DFT results

Formula, Symmetry, System, Functional, Remark, Result
SrMnCoAs2, I-4m2, "+1.6% biaxial strain in the (001) plane, other dimensions held", RPBE, doubtful, net spin moment 0.26 μ_B/atom
monoclinic FeCoB, "Cm, No. 8", "+1.6% uniaxial strain along [010], other dimensions held", PBEsol, -, net spin moment 0.95 μ_B/atom
rhombohedral Sb₂Se₂Te, "R3̄m, No. 166", -, HSE06@PBE, -, calculated band gap 0.44 eV
cubic Cr₄CN₃, "Pm3̄m, No. 221", at 7.5 GPa, r2SCAN, doubtful, isotropic shear modulus μ (Hill approximation) 167.9 GPa; Hill-averaged Young's modulus 419.1 GPa; elastic tensor component C11 574.9 GPa; elastic tensor component C12 128.6 GPa; elastic tensor component C44 138.6 GPa; ν_VRH 0.248